Computed values

Calculations on F on O's site in a stack of monoclinic HfO2(010) between TiN(001) electrodes with 3.7 more O per nm² (10.0 Å from the electrode's outer plane at interface 1, in the monoclinic HfO2, at a site bonded to 3 Hf, 9.4×10¹³ per cm²) with DFT-HSE06 (remark: one site in one model) yield a charge state at the electrode's Fermi level of 1 e, a number of Bader electrons that the electrode gains from the defect of 0.58, a length of the F atom's shortest bond, to Hf of 2.16 Å and a Bader charge of the F atom of -0.82 e.